Computed values

Formula  Space group  Method  Remark  Mixing energy relative to TiO$_{2}$ and SnO$_{2}$ in the P63/mmc structure [meV atom⁻¹]
Ti$_{3}$SnO$_{8}$  P3m1, no. 156  HSE06  doubtful: it includes the strain energy of another functional's geometry  -11.67